Relaxed structures from a DFT study of As on Si's site next to Mg on Si's site in SiC (P63mc)

They can include metastable forms and reference structures, such as a clean host or a free molecule. Learned potentials proposed many of the starting structures, and made any amorphous part.

A periodic cell (AsC200MgSi198, charge -1), relaxed in HSE06:
400
Lattice="15.3638 0 0 -7.6819 13.3055 0 0 0 20.1123" pbc="T T T"
Si 0 0.001 -0.001
Si 3.073 0.001 -0.001
Si 6.145 0.001 -0.001
Si 9.219 0.001 -0.001
Si 12.29 0.001 -0.001
Si -1.537 2.662 0
Si 1.536 2.662 -0.001
Si 4.609 2.661 -0.001
Si 7.683 2.662 0
Si 10.755 2.662 -0.001
Si -3.073 5.322 -0.001
Si -0.001 5.323 -0.001
Si 6.146 5.322 -0.002
Si 9.219 5.322 -0.001
Si -4.609 7.982 0.001
Si -1.536 7.983 -0.001
Si 7.682 7.983 -0.001
Si -6.145 10.645 -0.001
Si -3.073 10.645 -0.001
C 0 0 1.884
C 3.073 0.001 1.883
C 6.146 0 1.883
C 9.219 0.001 1.883
C 12.29 0.001 1.883
C -1.537 2.662 1.885
C 1.536 2.662 1.883
C 4.609 2.662 1.883
C 7.683 2.662 1.885
C 10.755 2.662 1.885
C -3.073 5.322 1.885
C -0.001 5.323 1.883
C 3.073 5.324 1.881
C 6.146 5.323 1.883
C 9.218 5.322 1.885
C -4.609 7.983 1.886
C -1.536 7.983 1.883
C 1.536 7.984 1.883
C 4.609 7.984 1.883
C 7.682 7.983 1.884
C -6.146 10.645 1.884
C -3.073 10.645 1.884
C 0.001 10.644 1.881
C 3.072 10.645 1.883
C 6.144 10.644 1.882
Si 0 1.776 2.513
Si 3.073 1.774 2.515
Si 6.146 1.775 2.514
Si 9.218 1.774 2.515
Si 12.291 1.775 2.515
Si -1.536 4.436 2.515
Si 1.537 4.437 2.511
Si 4.609 4.437 2.511
Si 7.681 4.435 2.515
Si 10.755 4.435 2.515
Si -3.072 7.096 2.514
Si 0 7.097 2.513
Si 3.072 7.097 2.513
Si 6.145 7.096 2.512
Si 9.218 7.096 2.514
Si -4.609 9.758 2.513
Si -1.535 9.757 2.511
Si 1.536 9.758 2.513
Si 4.608 9.757 2.512
Si 7.681 9.758 2.51
Si -6.144 12.42 2.515
Si -3.074 12.42 2.515
Si 0.001 12.418 2.511
Si 3.072 12.419 2.513
Si 6.144 12.419 2.51
C 0 1.776 4.401
C 3.073 1.775 4.402
C 6.146 1.775 4.401
C 9.218 1.774 4.406
C 12.291 1.775 4.406
C -1.536 4.436 4.406
C 1.536 4.44 4.398
C 4.609 4.44 4.397
C 7.681 4.435 4.405
C 10.755 4.435 4.406
C -3.072 7.096 4.405
C 0 7.097 4.403
C 3.072 7.098 4.403
C 6.144 7.097 4.402
C 9.218 7.096 4.405
C -4.609 9.757 4.403
C -1.533 9.756 4.399
C 1.537 9.757 4.403
C 4.607 9.757 4.402
C 7.678 9.756 4.399
C -6.145 12.42 4.403
C -3.074 12.42 4.402
C 0.003 12.417 4.397
C 3.072 12.418 4.403
C 6.142 12.417 4.397
Si 3.074 0.004 5.044
Si 9.218 -0.001 5.027
Si 12.29 0 5.026
Si 15.361 0 5.019
Si -1.534 2.661 5.03
Si 1.538 2.666 5.024
Si 4.608 2.666 5.024
Si 7.679 2.66 5.031
Si 10.754 2.66 5.029
Si -3.072 5.322 5.028
Si 0.002 5.323 5.027
Si 3.073 5.323 5.026
Si 6.143 5.322 5.026
Si 9.217 5.321 5.028
Si -4.608 7.984 5.026
Si -1.534 7.985 5.026
Si 1.536 7.984 5.027
Si 4.608 7.983 5.025
Si 7.679 7.983 5.022
Si -3.068 10.646 5.021
Si 0.001 10.645 5.026
Si 3.071 10.645 5.026
Si 6.142 10.645 5.021
Si 9.215 10.645 5.018
Si -1.533 13.304 5.023
C 3.073 0.004 6.926
C 9.22 -0.001 6.91
C 12.288 0 6.91
C -1.535 2.661 6.915
C 1.537 2.674 6.893
C 4.609 2.674 6.892
C 7.681 2.661 6.915
C 10.755 2.661 6.914
C -3.072 5.322 6.913
C 0 5.325 6.91
C 3.073 5.326 6.91
C 6.145 5.325 6.909
C 9.218 5.322 6.913
C -4.608 7.983 6.913
C -1.535 7.983 6.91
C 1.537 7.984 6.911
C 4.608 7.984 6.911
C 7.678 7.98 6.908
C -3.064 10.64 6.895
C 0.002 10.643 6.91
C 3.072 10.644 6.911
C 6.14 10.643 6.908
C 9.208 10.639 6.9
C -1.526 13.3 6.893
C 7.671 13.303 6.891
Si 7.681 0.883 7.548
Si 10.753 0.885 7.543
Si 13.826 0.885 7.545
Si 3.073 3.544 7.539
Si 6.14 3.549 7.547
Si 9.216 3.545 7.544
Si 12.293 3.547 7.543
Si 0.006 3.55 7.548
Si -1.533 6.21 7.543
Si 1.537 6.209 7.542
Si 4.608 6.208 7.541
Si 7.679 6.206 7.539
Si 10.755 6.207 7.541
Si -3.067 8.874 7.545
Si 0.001 8.872 7.542
Si 3.071 8.871 7.541
Si 6.142 8.87 7.538
Si 9.215 8.865 7.52
Si -4.605 11.518 7.527
Si -1.538 11.537 7.537
Si 1.535 11.533 7.541
Si 4.605 11.533 7.538
Si 7.678 11.539 7.51
Si 1.515 0.904 7.553
Si 4.635 0.904 7.554
C 7.721 0.883 9.437
C 10.755 0.886 9.434
C 13.788 0.882 9.436
C 1.368 0.986 9.36
C 4.789 0.991 9.358
C 3.074 3.55 9.429
C 9.221 3.549 9.434
C 12.289 3.549 9.434
C -0.014 3.583 9.437
C 6.163 3.585 9.436
C -1.536 6.21 9.434
C 1.537 6.213 9.434
C 4.609 6.213 9.433
C 7.684 6.209 9.432
C 10.754 6.204 9.433
C -3.051 8.842 9.438
C 9.197 8.815 9.428
C 0.003 8.87 9.434
C 3.073 8.871 9.433
C 6.142 8.869 9.433
C -4.584 11.359 9.355
C -1.537 11.534 9.428
C 1.538 11.53 9.433
C 4.605 11.531 9.432
C 7.657 11.545 9.419
Mg 3.086 0.038 10.035
Si 6.152 0.026 10.039
Si -0.006 0.051 10.045
Si -1.534 2.664 10.05
Si 1.518 2.658 10.038
Si 4.632 2.657 10.037
As -6.129 10.635 10.045
Si -3.063 10.623 10.049
Si 9.228 0.001 10.056
Si 12.279 0.003 10.057
Si 7.68 2.66 10.05
Si 10.755 2.66 10.053
Si -3.068 5.32 10.053
Si -0.003 5.331 10.055
Si 3.072 5.313 10.051
Si 6.148 5.329 10.056
Si 9.218 5.318 10.054
Si -4.587 7.967 10.058
Si -1.526 7.973 10.057
Si 1.537 7.983 10.054
Si 4.603 7.98 10.055
Si 7.658 7.959 10.062
Si -0.005 10.649 10.052
Si 3.068 10.643 10.054
Si 6.127 10.639 10.058
C -0.001 0 11.942
C 6.146 0 11.941
C -1.536 2.661 11.941
C 1.537 2.662 11.941
C 4.61 2.663 11.94
C 7.682 2.661 11.941
C 10.755 2.66 11.941
C -3.072 5.322 11.941
C 0.001 5.326 11.944
C 3.073 5.323 11.941
C 6.146 5.326 11.944
C 9.218 5.322 11.941
C -4.609 7.983 11.943
C -1.532 7.982 11.945
C 1.537 7.984 11.942
C 4.608 7.984 11.942
C 7.679 7.982 11.945
C -3.071 10.644 11.943
C 0 10.645 11.941
C 3.073 10.645 11.942
C 6.145 10.645 11.942
C 1.54 13.304 11.944
C 4.606 13.303 11.945
C -6.145 10.644 11.976
C 3.074 0 12.126
Si 0.008 1.776 12.567
Si 3.075 1.759 12.584
Si 6.138 1.771 12.565
Si 9.216 1.773 12.567
Si 12.293 1.774 12.568
Si -1.533 4.434 12.568
Si 1.538 4.428 12.566
Si 4.608 4.426 12.566
Si 7.679 4.432 12.568
Si 10.755 4.434 12.568
Si -3.067 7.094 12.57
Si 0.002 7.095 12.572
Si 3.071 7.093 12.569
Si 6.14 7.092 12.575
Si 9.219 7.094 12.571
Si 7.668 9.75 12.582
Si -4.587 9.754 12.583
Si -1.537 9.76 12.569
Si 1.534 9.758 12.569
Si 4.605 9.757 12.571
Si -3.086 12.432 12.588
Si -0.007 12.424 12.567
Si 3.071 12.419 12.573
Si 6.15 12.426 12.57
Si -6.127 12.455 12.6
C 0.002 1.773 14.466
C 3.073 1.797 14.489
C 6.144 1.773 14.466
C 9.218 1.774 14.462
C 12.291 1.774 14.462
C -1.536 4.435 14.462
C 1.535 4.439 14.463
C 4.611 4.439 14.463
C 7.682 4.435 14.462
C 10.755 4.435 14.462
C -3.073 7.096 14.463
C 0.001 7.097 14.465
C 3.073 7.097 14.462
C 6.145 7.097 14.466
C 9.218 7.096 14.463
C -4.61 9.759 14.47
C -1.534 9.755 14.465
C 1.537 9.757 14.462
C 4.609 9.758 14.463
C 7.68 9.755 14.467
C -6.166 12.406 14.493
C -3.052 12.407 14.49
C 0.004 12.418 14.464
C 3.073 12.418 14.465
C 6.142 12.418 14.464
Si 3.076 0.003 15.066
Si 9.218 0 15.082
Si 12.29 0.001 15.083
Si 15.359 -0.001 15.093
Si -1.534 2.66 15.082
Si 1.539 2.665 15.09
Si 4.608 2.665 15.09
Si 7.679 2.659 15.081
Si 10.754 2.66 15.081
Si -3.072 5.321 15.082
Si 0.002 5.322 15.082
Si 3.073 5.321 15.081
Si 6.144 5.321 15.082
Si 9.218 5.32 15.082
Si -4.609 7.984 15.086
Si -1.535 7.984 15.083
Si 1.537 7.984 15.082
Si 4.608 7.983 15.083
Si 7.681 7.981 15.086
Si -3.065 10.647 15.094
Si 0 10.646 15.082
Si 3.072 10.645 15.083
Si 6.143 10.647 15.085
Si 9.215 10.645 15.096
Si -1.533 13.304 15.09
C 3.073 0 16.968
C 6.15 0.002 16.978
C 9.219 0.001 16.97
C 12.291 0.001 16.971
C 15.36 0.002 16.979
C -1.537 2.662 16.971
C 1.533 2.664 16.977
C 4.613 2.664 16.977
C 7.683 2.662 16.971
C 10.755 2.662 16.969
C -3.073 5.322 16.969
C -0.001 5.322 16.97
C 3.073 5.323 16.97
C 6.147 5.323 16.97
C 9.219 5.322 16.969
C -4.609 7.982 16.972
C -1.537 7.983 16.971
C 1.537 7.984 16.97
C 4.609 7.984 16.97
C 7.683 7.983 16.971
C -3.072 10.64 16.979
C 0 10.645 16.97
C 3.073 10.645 16.97
C 6.146 10.645 16.971
C 9.218 10.64 16.98
Si 1.538 0.887 17.598
Si 4.608 0.887 17.597
Si 7.683 0.889 17.601
Si 10.754 0.888 17.597
Si 13.826 0.889 17.601
Si -0.001 3.549 17.601
Si 3.073 3.548 17.599
Si 6.147 3.548 17.601
Si 9.218 3.548 17.597
Si 12.291 3.548 17.597
Si -1.536 6.209 17.598
Si 1.536 6.209 17.597
Si 4.609 6.208 17.597
Si 7.682 6.208 17.598
Si 10.755 6.208 17.598
Si -3.072 8.869 17.602
Si 0 8.871 17.597
Si 3.072 8.871 17.597
Si 6.145 8.87 17.598
Si 9.219 8.869 17.603
Si -4.608 11.534 17.599
Si -1.536 11.533 17.6
Si 1.536 11.533 17.597
Si 4.609 11.533 17.598
Si 7.682 11.533 17.601
C 1.536 0.888 19.491
C 4.609 0.887 19.491
C 7.683 0.889 19.492
C 10.755 0.888 19.489
C 13.826 0.889 19.493
C -0.002 3.549 19.492
C 3.073 3.549 19.491
C 6.147 3.549 19.492
C 9.219 3.549 19.49
C 12.29 3.549 19.49
C -1.537 6.209 19.489
C 1.536 6.21 19.489
C 4.61 6.21 19.489
C 7.683 6.209 19.49
C 10.755 6.209 19.49
C -3.073 8.869 19.493
C 0 8.87 19.489
C 3.073 8.871 19.489
C 6.146 8.87 19.489
C 9.219 8.869 19.493
C -4.609 11.532 19.491
C -1.536 11.531 19.491
C 1.537 11.532 19.489
C 4.609 11.532 19.489
C 7.681 11.531 19.492
Si 3.073 5.323 20.109
Si 1.536 7.983 20.11
Si 4.609 7.983 20.11
Si 0 10.645 20.11
Si 3.072 10.645 20.11
Si 6.145 10.645 20.11

A periodic cell (AsC200MgSi198, charge +1, net moment 2 μB), relaxed in DD-r2SCAN (15.1% exact exchange):
400
Lattice="15.3472 0 0 -7.6736 13.291 0 0 0 20.0951" pbc="T T T"
C 3.069 0 1.883
C 6.139 0 1.883
C 9.208 0 1.883
C 1.547 2.665 1.863
C 4.607 2.66 1.88
C 7.671 2.66 1.88
C 10.729 2.666 1.861
C 13.811 2.658 1.903
C 0.012 5.324 1.863
C 3.073 5.319 1.88
C 6.139 5.318 1.882
C 9.205 5.318 1.881
C 12.265 5.324 1.863
C -1.535 7.975 1.883
C 1.538 7.977 1.88
C 4.605 7.975 1.882
C 7.673 7.975 1.883
C 10.74 7.976 1.881
C -3.07 10.633 1.883
C 0 10.633 1.883
C 3.07 10.63 1.88
C 6.139 10.63 1.881
C 9.208 10.63 1.881
C 4.603 13.276 1.861
C 7.673 13.277 1.863
Si 0.028 1.755 2.478
Si 3.076 1.773 2.502
Si 6.139 1.773 2.507
Si 9.202 1.773 2.504
Si 12.246 1.754 2.467
Si 1.538 4.433 2.494
Si 4.607 4.432 2.508
Si 7.672 4.432 2.509
Si 10.739 4.433 2.5
Si -1.536 4.464 2.478
Si -3.073 7.093 2.505
Si 0.003 7.095 2.502
Si 3.072 7.091 2.508
Si 6.139 7.089 2.51
Si 9.207 7.09 2.509
Si -4.604 9.747 2.508
Si -1.535 9.748 2.509
Si 1.535 9.748 2.507
Si 4.604 9.745 2.509
Si 7.674 9.745 2.509
Si -6.138 12.4 2.505
Si -3.069 12.405 2.509
Si -0.001 12.405 2.51
Si 3.067 12.4 2.504
Si 6.139 12.401 2.5
C 12.06 1.647 4.307
C 0.186 1.662 4.314
C -1.537 4.647 4.314
C 3.099 1.771 4.399
C 6.14 1.771 4.4
C 9.183 1.77 4.398
C 1.54 4.434 4.395
C 4.607 4.433 4.402
C 7.671 4.433 4.402
C 10.738 4.434 4.398
C -3.08 7.11 4.399
C 0.013 7.115 4.399
C 3.073 7.09 4.402
C 6.139 7.089 4.402
C 9.205 7.09 4.402
C -4.603 9.748 4.4
C -1.534 9.75 4.402
C 1.534 9.749 4.4
C 4.605 9.744 4.402
C 7.673 9.744 4.402
C -6.126 12.386 4.399
C -3.067 12.404 4.402
C -0.002 12.404 4.402
C 3.055 12.385 4.398
C 6.139 12.399 4.398
Si 6.139 0 5.024
Mg 13.795 2.648 4.979
Si 1.565 2.662 4.999
Si 4.619 2.666 5.025
Si 7.662 2.666 5.028
Si 10.705 2.673 5.036
Si 0.018 5.341 4.999
Si 3.078 5.322 5.02
Si 6.14 5.321 5.024
Si 9.201 5.322 5.024
Si 12.255 5.336 5.031
Si -1.536 7.982 5.021
Si 1.548 7.984 5.025
Si 4.608 7.974 5.024
Si 7.671 7.974 5.024
Si 10.731 7.981 5.028
Si -3.069 10.633 5.023
Si 0 10.634 5.024
Si 3.07 10.62 5.028
Si 6.139 10.624 5.024
Si 9.207 10.62 5.028
Si -4.599 13.287 5.021
Si 1.529 13.288 5.025
Si 4.597 13.251 5.036
Si 7.679 13.262 5.031
C 3.072 0 6.907
C 6.139 0.001 6.908
C 9.209 0.001 6.908
C 12.278 0 6.915
C 1.56 2.643 6.9
C 4.607 2.658 6.909
C 7.673 2.66 6.91
C 10.743 2.659 6.915
C -0.001 5.347 6.9
C 3.07 5.317 6.909
C 6.139 5.317 6.909
C 9.207 5.317 6.91
C 12.275 5.316 6.915
C -1.534 7.978 6.907
C 1.536 7.978 6.909
C 4.604 7.975 6.909
C 7.673 7.975 6.909
C 10.741 7.976 6.911
C -3.069 10.633 6.907
C 0.001 10.634 6.908
C 3.07 10.632 6.91
C 6.138 10.632 6.91
C 9.208 10.631 6.911
C 7.672 13.29 6.915
C 13.781 2.64 7.049
Si 1.539 0.859 7.547
Si 4.608 0.885 7.54
Si 7.674 0.886 7.539
Si 10.741 0.885 7.543
Si 6.143 3.547 7.542
Si 9.205 3.547 7.544
Si 3.094 3.553 7.548
Si -1.557 6.22 7.546
Si 1.555 6.22 7.548
Si 4.61 6.206 7.541
Si 7.673 6.204 7.54
Si 10.737 6.205 7.544
Si -3.073 8.864 7.539
Si 0 8.865 7.54
Si 3.073 8.863 7.542
Si 6.14 8.86 7.54
Si 9.206 8.86 7.542
Si -4.603 11.515 7.539
Si -1.534 11.52 7.538
Si 1.535 11.519 7.539
Si 4.604 11.515 7.544
Si 7.673 11.513 7.544
Si 13.809 0.874 7.572
As -0.017 3.535 7.559
Si 12.266 3.548 7.572
C 1.533 0.886 9.432
C 4.604 0.886 9.428
C 7.674 0.886 9.428
C 10.744 0.887 9.432
C 3.072 3.545 9.431
C 6.139 3.545 9.429
C 9.205 3.545 9.431
C -1.536 6.201 9.432
C 1.537 6.205 9.431
C 4.604 6.203 9.429
C 7.673 6.203 9.428
C 10.741 6.205 9.432
C -3.07 8.861 9.427
C 0 8.861 9.428
C 3.07 8.861 9.429
C 6.139 8.86 9.428
C 9.208 8.861 9.43
C -4.604 11.519 9.427
C -1.535 11.519 9.427
C 1.535 11.519 9.428
C 4.603 11.516 9.431
C 7.674 11.516 9.432
C 13.812 0.867 9.457
C 0.014 3.552 9.489
C 12.261 3.554 9.457
Si 6.14 -0.001 10.05
Si 9.208 0 10.052
Si 1.559 2.647 10.075
Si 13.789 2.645 10.066
Si 4.61 2.656 10.054
Si 7.673 2.657 10.052
Si 10.734 2.659 10.063
Si 0.002 5.343 10.075
Si 3.074 5.319 10.057
Si 6.14 5.317 10.052
Si 9.206 5.318 10.053
Si 12.269 5.321 10.066
Si -4.606 7.977 10.052
Si -1.536 7.98 10.053
Si 1.536 7.982 10.054
Si 4.605 7.976 10.052
Si 7.673 7.975 10.052
Si -6.138 10.631 10.052
Si -3.069 10.634 10.05
Si 0 10.635 10.05
Si 3.068 10.633 10.052
Si 6.138 10.631 10.053
Si -4.601 13.288 10.053
Si 4.6 13.283 10.063
Si 7.673 13.282 10.066
C 3.07 0 11.934
C 6.139 0 11.932
C 9.207 0 11.934
C -1.535 2.659 11.941
C 1.537 2.657 11.944
C 4.604 2.658 11.934
C 7.673 2.658 11.934
C 10.739 2.657 11.942
C -3.07 5.321 11.943
C 0 5.32 11.944
C 3.069 5.317 11.935
C 6.139 5.317 11.933
C 9.208 5.317 11.934
C -4.604 7.976 11.934
C -1.535 7.976 11.934
C 1.534 7.975 11.934
C 4.604 7.975 11.933
C 7.673 7.975 11.933
C -6.138 10.633 11.934
C -3.07 10.633 11.932
C -0.001 10.633 11.932
C 3.068 10.633 11.934
C 6.139 10.633 11.934
C -7.67 13.289 11.943
C 4.601 13.289 11.942
Si 0 1.769 12.569
Si 3.074 1.769 12.569
Si 6.14 1.771 12.563
Si 9.205 1.771 12.566
Si 12.273 1.77 12.569
Si -1.538 4.432 12.569
Si 1.537 4.432 12.569
Si 4.606 4.43 12.564
Si 7.673 4.43 12.563
Si 10.741 4.431 12.567
Si -3.071 7.092 12.567
Si -0.001 7.095 12.569
Si 3.07 7.091 12.564
Si 6.139 7.089 12.563
Si 9.208 7.089 12.563
Si -4.604 9.747 12.563
Si -1.535 9.749 12.563
Si 1.534 9.748 12.563
Si 4.603 9.747 12.563
Si 7.674 9.746 12.563
Si -6.137 12.403 12.567
Si -3.068 12.404 12.563
Si -0.001 12.405 12.562
Si 3.066 12.404 12.566
Si 6.138 12.403 12.567
C 0 1.772 14.454
C 3.07 1.771 14.454
C 6.138 1.772 14.451
C 9.207 1.771 14.453
C 12.277 1.772 14.454
C -1.535 4.431 14.454
C 1.535 4.431 14.453
C 4.604 4.43 14.451
C 7.673 4.43 14.451
C 10.742 4.431 14.453
C -3.07 7.091 14.454
C -0.001 7.09 14.454
C 3.069 7.089 14.451
C 6.139 7.089 14.451
C 9.208 7.089 14.451
C -4.604 9.747 14.451
C -1.535 9.748 14.451
C 1.534 9.747 14.451
C 4.603 9.747 14.451
C 7.674 9.747 14.451
C -6.138 12.404 14.454
C -3.069 12.405 14.451
C -0.001 12.405 14.451
C 3.068 12.404 14.453
C 6.139 12.404 14.453
Si 6.139 0 15.072
Si 9.207 -0.001 15.073
Si 12.277 -0.001 15.073
Si -1.535 2.658 15.073
Si 1.535 2.658 15.073
Si 4.605 2.658 15.072
Si 7.672 2.658 15.072
Si 10.741 2.658 15.073
Si -3.071 5.318 15.073
Si 0 5.318 15.073
Si 3.071 5.318 15.071
Si 6.139 5.317 15.071
Si 9.207 5.317 15.071
Si -4.605 7.976 15.072
Si -1.536 7.977 15.074
Si 1.535 7.976 15.072
Si 4.604 7.975 15.071
Si 7.673 7.975 15.071
Si -6.138 10.632 15.072
Si -3.07 10.633 15.072
Si -0.001 10.633 15.072
Si 3.068 10.632 15.072
Si 6.139 10.632 15.071
Si -7.673 13.29 15.073
Si -4.603 13.29 15.074
C 0 -0.001 16.955
C 3.07 0 16.956
C 6.139 0 16.956
C 9.207 -0.001 16.955
C 12.277 -0.001 16.955
C -1.535 2.658 16.954
C 1.535 2.659 16.955
C 4.605 2.658 16.954
C 7.672 2.658 16.954
C 10.742 2.659 16.955
C -3.07 5.317 16.955
C 0 5.317 16.955
C 3.071 5.317 16.953
C 6.139 5.317 16.954
C 9.207 5.318 16.953
C -4.605 7.976 16.954
C -1.535 7.976 16.956
C 1.535 7.976 16.954
C 4.604 7.975 16.954
C 7.673 7.975 16.954
C -6.138 10.632 16.954
C -3.069 10.633 16.956
C 0 10.633 16.956
C 3.068 10.632 16.954
C 6.139 10.631 16.953
Si 1.536 0.885 17.58
Si 4.605 0.886 17.583
Si 7.673 0.886 17.582
Si 10.741 0.885 17.58
Si 13.812 0.886 17.579
Si -0.001 3.544 17.58
Si 3.072 3.546 17.579
Si 6.139 3.545 17.581
Si 9.205 3.546 17.578
Si 12.277 3.544 17.579
Si -1.535 6.204 17.58
Si 1.537 6.204 17.579
Si 4.605 6.203 17.581
Si 7.673 6.203 17.581
Si 10.74 6.204 17.579
Si -3.07 8.861 17.583
Si 0 8.862 17.583
Si 3.07 8.861 17.581
Si 6.139 8.86 17.581
Si 9.208 8.861 17.582
Si -4.604 11.518 17.583
Si -1.535 11.519 17.583
Si 1.534 11.519 17.582
Si 4.604 11.516 17.578
Si 7.673 11.516 17.579
C 1.535 0.886 19.469
C 4.604 0.887 19.473
C 7.673 0.887 19.473
C 10.742 0.886 19.469
C 13.812 0.886 19.47
C -0.001 3.544 19.471
C 3.073 3.547 19.467
C 6.139 3.546 19.471
C 9.203 3.548 19.466
C 12.277 3.545 19.47
C -1.535 6.204 19.469
C 1.539 6.205 19.467
C 4.605 6.204 19.472
C 7.672 6.204 19.472
C 10.738 6.205 19.467
C -3.07 8.861 19.473
C 0 8.861 19.473
C 3.07 8.86 19.471
C 6.139 8.86 19.472
C 9.207 8.86 19.472
C -4.604 11.519 19.473
C -1.535 11.519 19.474
C 1.535 11.519 19.473
C 4.604 11.514 19.466
C 7.673 11.514 19.467
Si 3.07 0 20.09
Si 6.139 0 20.092
Si 9.208 0 20.091
Si 1.54 2.661 20.078
Si 4.606 2.66 20.089
Si 7.672 2.66 20.089
Si 10.736 2.662 20.077
Si 13.811 2.658 20.088
Si 0.005 5.321 20.078
Si 3.072 5.318 20.088
Si 6.139 5.317 20.091
Si 9.206 5.318 20.089
Si 12.272 5.32 20.079
Si -4.606 7.976 20.09
Si -1.535 7.976 20.09
Si 1.536 7.976 20.089
Si 4.605 7.975 20.091
Si 7.673 7.975 20.092
Si -6.139 10.631 20.09
Si -3.07 10.633 20.092
Si 0 10.633 20.092
Si 3.069 10.631 20.089
Si 6.139 10.63 20.089
Si 4.603 13.284 20.077
Si 7.674 13.285 20.079
